Computed values

Within r2SCAN+rVV10, hcp Er(10-10) on zircon-type HfSiO4(101) (remark: this method failed a lab check: work of separation) is found to have an ideal work of separation of 2.41 J m-2.
Within r2SCAN+rVV10, Ti-terminated CaTiO3(010) with an In(101) overlayer (remark: this method failed a lab check: a work of adhesion's change between two substrates) is found to have an ideal work of separation of 0.64 J m-2, a work of adhesion (lesser of the work of separation and twice the metal surface energy) of 0.64 J m-2 and a contact angle of 76 degrees.
Within r2SCAN+rVV10, cubic BaSe(100) on monoclinic BiO2(11-1) is found to have an ideal work of separation of 0.68 J m-2, a closest atomic contact across the interface of 2.67 Å and an interface dipole barrier of -0.65 eV.
P-6m2 MoP(0001) on 6H SiC(0001)B was studied in r2SCAN+rVV10 (remark: this method failed a lab check: work of separation), where its ideal work of separation equals 5.17 J m-2.
Within r2SCAN+rVV10, antifluorite Na2O(110) on tetragonal CdZnTe2(100) [zincblende (110)] is found to have an ideal work of separation of 0.63 J m-2, a closest atomic contact across the interface of 1.87 Å and an interface dipole barrier of -1.82 eV.
tetragonal Ga2AsP(100) [zincblende (110)] on orthorhombic Bi2S3(100) was studied in r2SCAN+rVV10, where its ideal work of separation equals 0.50 J m-2, its closest atomic contact across the interface equals 2.44 Å and its interface dipole barrier equals 0.63 eV.
cubic ZnTe(110) on rhombohedral LaAlO3(11-20) was studied in r2SCAN+rVV10, where its ideal work of separation equals 0.69 J m-2, its closest atomic contact across the interface equals 1.97 Å and its interface dipole barrier equals 0.90 eV.
Within r2SCAN+rVV10, P21/c Co2Al9(001) on P213 FeSi(100) (remark: this method failed a lab check: work of separation) is found to have an ideal work of separation of 3.93 J m-2.
Within r2SCAN+rVV10, face-centered cubic Ag(111) on cubic Laves phase HfMo2(110) is found to have an ideal work of separation of 3.02 J m-2, a closest atomic contact across the interface of 2.76 Å and a ΔΦ (Ag relative to HfMo2) of 0.40 eV.
Within r2SCAN+rVV10, I41/a SrMoO4(001) on Fd-3m Si(100) is found to have an ideal work of separation of 1.15 J m-2, a closest atomic contact across the interface of 1.65 Å and an interface dipole barrier of -0.67 eV.
Fm-3m ErSb(100) on C2/c Y2SiO5(10-1) was studied in r2SCAN+rVV10 (remark: this method failed a lab check: work of separation), where its ideal work of separation equals 0.74 J m-2.
Within r2SCAN+rVV10, tetragonal CoPt(001) on orthorhombic MoO3(100) (remark: this method failed a lab check: work of separation) is found to have an ideal work of separation of 1.74 J m-2.
tetragonal NbP(103) on B2 ThTe(110) was studied in r2SCAN+rVV10, where its ideal work of separation equals 2.09 J m-2, its closest atomic contact across the interface equals 2.72 Å and its ΔΦ (NbP relative to ThTe) equals 2.38 eV.
monoclinic Ta2O5(100) on rhombohedral MgTiO3(01-12) was studied in r2SCAN+rVV10, where its ideal work of separation equals 2.61 J m-2, its closest atomic contact across the interface equals 1.92 Å and its interface dipole barrier equals 1.83 eV.
Within r2SCAN+rVV10, thortveitite-type Lu2Si2O7(110) on rhombohedral IrF3(11-20) is found to have an ideal work of separation of 2.11 J m-2, a closest atomic contact across the interface of 2.03 Å and an interface dipole barrier of -1.66 eV.
Within r2SCAN+rVV10, P63/mmc LiO(10-10) on Pnma Ca2Ge(001) is found to have an ideal work of separation of 2.13 J m-2, a closest atomic contact across the interface of 1.93 Å and an interface dipole barrier of -0.33 eV.
Within r2SCAN+rVV10, ZrO2-terminated BaZrO3(001) with a K(110) overlayer (remark: this method failed a lab check: a work of adhesion's change between two substrates) is found to have an ideal work of separation of 0.63 J m-2, a work of adhesion (lesser of the work of separation and twice the metal surface energy) of 0.26 J m-2 and a contact angle of 0 degrees.
Within r2SCAN+rVV10, P-4m2 HgCdTe2(001) [zincblende (100)] on I4/mmm OsAl2(001) is found to have an ideal work of separation of 1.32 J m-2, a closest atomic contact across the interface of 2.51 Å and an interface dipole barrier of 1.03 eV.
Within r2SCAN+rVV10, tetragonal InBi(001) on tetragonal Ba4As2O(101) (remark: this method failed a lab check: work of separation) is found to have an ideal work of separation of 0.70 J m-2.
cubic RbBr(110) on cubic InAs(110) was studied in r2SCAN+rVV10, where its ideal work of separation equals 0.25 J m-2, its closest atomic contact across the interface equals 2.77 Å and its interface dipole barrier equals -0.95 eV.
bixbyite-type In2O3(110) with a Sc(0001) overlayer was studied in r2SCAN+rVV10 (remark: the interface didn't stay intact; this method failed its lab check), where its ideal work of separation equals 5.98 J m-2, its work of adhesion (lesser of the work of separation and twice the metal surface energy) equals 3.00 J m-2 and its contact angle equals 0 degrees.
cubic SrSe(100) on cubic Lu2Ti2O7(100) was studied in r2SCAN+rVV10, where its ideal work of separation equals 0.66 J m-2, its closest atomic contact across the interface equals 2.32 Å and its interface dipole barrier equals -0.78 eV.
monoclinic Ni3Sn4(100) on rutile-type IrO2(110) was studied in r2SCAN+rVV10, where its ideal work of separation equals 1.97 J m-2, its closest atomic contact across the interface equals 1.94 Å and its ΔΦ (Ni3Sn4 relative to IrO2) equals -1.46 eV.
orthorhombic AlGaN2(010) [wurtzite (10-10)] on trigonal CaMg2N2(0001) was studied in r2SCAN+rVV10, where its ideal work of separation equals 1.63 J m-2, its closest atomic contact across the interface equals 1.98 Å and its interface dipole barrier equals 1.88 eV.
Within r2SCAN+rVV10, cubic GaAs(100) on rock-salt NiO(100) is found to have an ideal work of separation of 1.12 J m-2, a closest atomic contact across the interface of 1.95 Å and an interface dipole barrier of 0.79 eV.
tetragonal Nb4O5(101) on orthorhombic HfTe5(010) was studied in r2SCAN+rVV10, where its ideal work of separation equals 1.04 J m-2, its closest atomic contact across the interface equals 2.70 Å and its ΔΦ (Nb4O5 relative to HfTe5) equals -1.22 eV.
Within r2SCAN+rVV10, cubic ZrIr3(110) on full-Heusler Co2FeAl(110) is found to have an ideal work of separation of 5.04 J m-2, a closest atomic contact across the interface of 2.48 Å and a ΔΦ (ZrIr3 relative to Co2FeAl) of -0.12 eV.
hexagonal YSi2(10-11) on D03 LaMg3(100) was studied in r2SCAN+rVV10, where its ideal work of separation equals 1.81 J m-2, its closest atomic contact across the interface equals 2.66 Å and its ΔΦ (YSi2 relative to LaMg3) equals 0.92 eV.
Within r2SCAN+rVV10, cubic LaH2(111) on cubic PoO2(111) (remark: this method failed a lab check: work of separation) is found to have an ideal work of separation of 2.61 J m-2.
F-43m ZnTe(110) on I-42m Cu2ZnGeSe4(101) was studied in r2SCAN+rVV10, where its ideal work of separation equals 0.62 J m-2, its closest atomic contact across the interface equals 2.42 Å and its interface dipole barrier equals -0.33 eV.
Within r2SCAN+rVV10, orthorhombic ZrGe2(010) on tetragonal MoSi2(110) is found to have an ideal work of separation of 3.28 J m-2, a closest atomic contact across the interface of 2.62 Å and a ΔΦ (ZrGe2 relative to MoSi2) of -0.54 eV.
Within r2SCAN+rVV10, body-centered cubic Mo(110) on monoclinic BeP2(11-1) (remark: this method failed a lab check: work of separation) is found to have an ideal work of separation of 2.53 J m-2.